Simulation summary

compound & symmetry & system & method & result & expt. \\
\hline
monoclinic LiLa4CoO8 & No. 12 & - & r2SCAN+U & atomic volume 12.9 Å^3/atom & - \\
Au6SeS3 & P1 & - & r2SCAN+D4 & magnetic moment per atom 0.00 Bohr magnetons per atom & - \\
trigonal K2ZnAc2S5 & No. 156 & - & HSE06 hybrid DFT & computed band-gap energy 2.98 eV & - \\
hexagonal NaReN2 & No. 194 & - & HSE06 hybrid DFT & computed minimum direct energy gap 2.62 eV & - \\
trigonal NaAuBe2As2 & No. 164 & - & HSEsol & atomic volume 16.9 Å^3/atom & - \\
tetragonal GdPd6Ag & No. 123 & - & r2SCAN meta-GGA & atomic volume 16.5 Å^3/atom & - \\
orthorhombic CsNiCrF6 & No. 74 & - & DFT (PBE) & computed minimum direct energy gap 1.18 eV & - \\
monoclinic HgIO3 & No. 12 & - & HSE06 hybrid DFT & atomic volume 18.9 Å^3/atom & - \\
TaNiIr2 & Cmcm & - & r2SCAN meta-GGA & incompressibility 306 GPa & - \\
orthorhombic Zn2FeO3 & No. 36 & start: HSE06 & spin-polarised G₀W₀@HSE06 & HSE06+G0W0 offset of the lowest empty d level above the conduction band minimum 3.25 eV & - \\
monoclinic VCl2·2H2O & No. 12 & - & HSE06+D3 & magnetic moment per atom 0.00 Bohr magnetons per atom & - \\
cubic MgMnN2 & No. 227 & - & r2SCAN meta-GGA & highest magnetic moment on any atom 2.57 μ_B; saturation magnetization 0.00 T; ferromagnetic stabilization energy relative to the lowest competing magnetic order -26 meV per magnetic atom & - \\
cubic ordered Sr0.5Ca0.5O & No. 227 & - & HSE06 hybrid DFT & computed band-gap energy 4.83 eV & - \\
cubic LaCu4Fe3O12 & No. 204 & - & r2SCAN meta-GGA & magnetic moment per atom 0.36 Bohr magnetons per atom & - \\
Zr2Co3Si & P63/mmc & - & r2SCAN meta-GGA & atomic volume 13.6 Å^3/atom & - \\
monoclinic K2CrTe2 & No. 12 & - & r2SCAN meta-GGA & ΔEf -0.89 eV per atom & - \\
triclinic CoFe4AlO8 & No. 2 & - & r2SCAN+U & atomic volume 10.3 Å^3/atom & - \\
orthorhombic GeTeSe & No. 25 & - & r2SCAN+rVV10 & atomic volume 28.6 Å^3/atom & - \\
CrTiF6 & Imma & - & r2SCAN+U & mass density 2.57 g/cm^3; E_hull (compound itself excluded from the hull) 22 meV per atom & - \\
Li4MgFeN4 & Pmmn & - & r2SCAN meta-GGA & atomic volume 10.1 Å^3/atom & - \\
orthorhombic W2OsB & No. 19 & - & DFT (PBE) & magnetic moment per atom 0.00 Bohr magnetons per atom & - \\
SrGe4O9 & P321 & - & HSE06 hybrid DFT & magnetic moment per atom 0.00 Bohr magnetons per atom & - \\
monoclinic NH4H2PBr2 & No. 11 & - & r2SCAN+D4 & ΔEf -0.40 eV per atom & - \\
monoclinic As2SeS2 & No. 14 & - & HSE06 hybrid DFT & computed band-gap energy 2.52 eV & As2SeS2 (amorphous): optical gap = 2.1 eV \\
Ta3WSiTe4 & C2/m & - & r2SCAN+rVV10 & mass density 9.03 g/cm^3; E_hull (compound itself excluded from the hull) 8 meV per atom; E_coh 5.82 eV per atom; DOS at EF 0.23 per eV per atom & - \\
rhombohedral ThMo6As2S6 & No. 148 & - & r2SCAN meta-GGA & magnetic moment per atom 0.00 Bohr magnetons per atom & - \\
monoclinic BaGaGe5 & No. 5 & - & DFT (PBEsol) & magnetic moment per atom 0.00 Bohr magnetons per atom & - \\
AgBeP & P4/nmm & - & HSEsol & computed band-gap energy 1.48 eV & - \\
rhombohedral MgHfO3 (magnesium hafnate) & No. 148 & - & HSE06 hybrid DFT & computed minimum direct energy gap 6.79 eV; mass density 7.25 g/cm^3; E_hull (compound itself excluded from the hull) 55 meV per atom & - \\
orthorhombic TlCdZrF7 & No. 63 & - & r2SCAN meta-GGA & atomic volume 16.1 Å^3/atom & - \\
triclinic Fe3Mo2Cl12 & No. 1 & - & r2SCAN+U+rVV10 & ΔEf -1.21 eV per atom & - \\
monoclinic AgBiSnSe3 & No. 12 & - & HSE06 hybrid DFT & computed minimum direct energy gap 0.77 eV & - \\